Simulation summary

| Crystal | Space group | Theory | Remark | E_mix (ref. NbAu5 and VAu5, both Cmmm) [meV atom⁻¹] | Poisson's ratio νH in the Hill approximation | Polycrystalline longitudinal sound velocity [km s⁻¹] | Speed of sound (shear waves, polycrystal) [km s⁻¹] | Debye temperature from elastic wave velocities [K] |
|---|---|---|---|---|---|---|---|---|
| NbVAu10 | #12 | PBEsol | not the ground state | -1.389 | 0.404 | 3.555 | 1.427 | 187.5 |